DFT results

compound & method & remark & result \\
\hline
Pt/Pt(100), single adatom at a close-packed step & transition-state theory on RPBE with r2SCAN+rVV10's prefactor & the same calculation in r2SCAN+rVV10 missed its lab check on barriers & step-down hop rate per path at 25 °C 3.3e-05 s⁻¹; step-down hop rate per path at 100 °C 0.080 s⁻¹; step-down hop rate per path at 250 °C 580 s⁻¹; step-down hop rate per path at 400 °C 80000 s⁻¹ \\
isolated Zn adatom at the A-type step (square microfacet) of Ir(111) & transition-state theory on r2SCAN+rVV10 & this method missed its lab check on barriers; only a scale, as the barrier is under 3 kT & step-down hop rate per path at 25 °C 1.1e+11 s⁻¹; step-down hop rate per path at 100 °C 2e+11 s⁻¹; step-down hop rate per path at 250 °C 3.8e+11 s⁻¹; step-down hop rate per path at 400 °C 5.5e+11 s⁻¹ \\
a single Mg adatom at an A step (with a square microfacet) of Co(0001) & transition-state theory on RPBE & the same calculation in r2SCAN+rVV10 missed its lab check on barriers & step-down hop rate per path at 25 °C 6500 s⁻¹; step-down hop rate per path at 100 °C 330000 s⁻¹; step-down hop rate per path at 250 °C 3e+07 s⁻¹; step-down hop rate per path at 400 °C 3.6e+08 s⁻¹ \\
a single Fe adatom at an A step (with a square microfacet) of Ni(111) & transition-state theory on RPBE & the same calculation in r2SCAN+rVV10 missed its lab check on barriers & step-down hop rate per path at 25 °C 68 s⁻¹; step-down hop rate per path at 100 °C 8700 s⁻¹; step-down hop rate per path at 250 °C 2.2e+06 s⁻¹; step-down hop rate per path at 400 °C 4.8e+07 s⁻¹ \\
isolated Ti adatom at the B-type step (triangular microfacet) on Rh(111) & transition-state theory on r2SCAN+rVV10 with PBEsol's prefactor & this method missed its lab check on barriers; the slab's magnetism may be an artefact & step-down hop rate per path at 25 °C 0.025 s⁻¹; step-down hop rate per path at 100 °C 17 s⁻¹; step-down hop rate per path at 250 °C 27000 s⁻¹; step-down hop rate per path at 400 °C 1.6e+06 s⁻¹ \\
isolated Mn adatom at the B-type step (triangular microfacet) on Ru(0001) & transition-state theory on RPBE with PBEsol's prefactor & the same calculation in r2SCAN+rVV10 missed its lab check on barriers & step-down hop rate per path at 25 °C 440 s⁻¹; step-down hop rate per path at 100 °C 40000 s⁻¹; step-down hop rate per path at 250 °C 6.8e+06 s⁻¹; step-down hop rate per path at 400 °C 1.2e+08 s⁻¹ \\
isolated Mn adatom at the A-type step (square microfacet) of Os(0001) & transition-state theory on RPBE with r2SCAN+rVV10's prefactor & the same calculation in r2SCAN+rVV10 missed its lab check on barriers & step-down hop rate per path at 25 °C 1.1e+08 s⁻¹; step-down hop rate per path at 100 °C 8.5e+08 s⁻¹; step-down hop rate per path at 250 °C 8.4e+09 s⁻¹; step-down hop rate per path at 400 °C 3e+10 s⁻¹ \\
a single Ta adatom at a close-packed step of Cu(100) & transition-state theory on RPBE with r2SCAN+rVV10's prefactor & the same calculation in r2SCAN+rVV10 missed its lab check on barriers; the adatom is metastable, as it's lower once it enters or rearranges the surface; functionals disagree on its spin & step-down hop rate per path at 25 °C 4.5e-11 s⁻¹; step-down hop rate per path at 100 °C 1.8e-06 s⁻¹; step-down hop rate per path at 250 °C 0.32 s⁻¹; step-down hop rate per path at 400 °C 260 s⁻¹ \\
a single Ru adatom at a close-packed step of Pd(100) & transition-state theory on RPBE with PBEsol's prefactor & the same calculation in r2SCAN+rVV10 missed its lab check on barriers; the adatom is metastable, as it's lower once it enters or rearranges the surface; the slab's magnetism may be an artefact & step-down hop rate per path at 25 °C 1e-09 s⁻¹; step-down hop rate per path at 100 °C 2.1e-05 s⁻¹; step-down hop rate per path at 250 °C 1.8 s⁻¹; step-down hop rate per path at 400 °C 970 s⁻¹ \\
Fe monomer at a close-packed step on Au(100) & transition-state theory on RPBE with r2SCAN+rVV10's prefactor & the same calculation in r2SCAN+rVV10 missed its lab check on barriers & step-down hop rate per path at 25 °C 1.4e-05 s⁻¹; step-down hop rate per path at 100 °C 0.047 s⁻¹; step-down hop rate per path at 250 °C 500 s⁻¹; step-down hop rate per path at 400 °C 86000 s⁻¹ \\
Ir monomer at a close-packed step on W(110) & transition-state theory on PBEsol with r2SCAN+rVV10's prefactor & the same calculation in r2SCAN+rVV10 missed its lab check on barriers & step-down hop rate per path at 25 °C 2.8e-10 s⁻¹; step-down hop rate per path at 100 °C 6.2e-06 s⁻¹ \\
a single Mg adatom at an A step (with a square microfacet) of Mg(0001) & transition-state theory on PBEsol with r2SCAN+rVV10's prefactor & the same calculation in r2SCAN+rVV10 missed its lab check on barriers & step-down hop rate per path at 25 °C 1.4e+10 s⁻¹; step-down hop rate per path at 100 °C 4.3e+10 s⁻¹; step-down hop rate per path at 250 °C 1.6e+11 s⁻¹ \\
Bi monomer at a close-packed step on Ag(100) & transition-state theory on r2SCAN+rVV10 & this method missed its lab check on barriers & step-down hop rate per path at 25 °C 7e-07 s⁻¹; step-down hop rate per path at 100 °C 0.0035 s⁻¹; step-down hop rate per path at 250 °C 59 s⁻¹; step-down hop rate per path at 400 °C 13000 s⁻¹ \\
Ru monomer at a close-packed step on Nb(110) & transition-state theory on PBEsol & the same calculation in r2SCAN+rVV10 missed its lab check on barriers; the adatom is metastable, as it's lower once it enters or rearranges the surface & step-down hop rate per path at 25 °C 1.7e-14 s⁻¹; step-down hop rate per path at 100 °C 2.8e-09 s⁻¹; step-down hop rate per path at 250 °C 0.0024 s⁻¹; step-down hop rate per path at 400 °C 4.7 s⁻¹ \\
one adsorbed Al atom at a B-type step (triangular microfacet) of Al(111) with an alternating Al–Ni step edge & transition-state theory on RPBE with r2SCAN+rVV10's prefactor & the same calculation in r2SCAN+rVV10 missed its lab check on barriers; the adatom is metastable, as it's lower once it enters or rearranges the surface; probably depends on the cell's size; the clean slab's structure differs between functionals; the added element's arrangement is assumed & step-down hop rate per path at 25 °C 8.2e+09 s⁻¹; step-down hop rate per path at 100 °C 2.8e+10 s⁻¹; step-down hop rate per path at 250 °C 1.1e+11 s⁻¹ \\
a single Sb adatom at a B step (with a triangular microfacet) of Hf(0001) & transition-state theory on RPBE with PBEsol's prefactor & the same calculation in r2SCAN+rVV10 missed its lab check on barriers; the program warned about an electronic state & step-down hop rate per path at 25 °C 86 s⁻¹; step-down hop rate per path at 100 °C 9200 s⁻¹; step-down hop rate per path at 250 °C 1.9e+06 s⁻¹; step-down hop rate per path at 400 °C 3.7e+07 s⁻¹ \\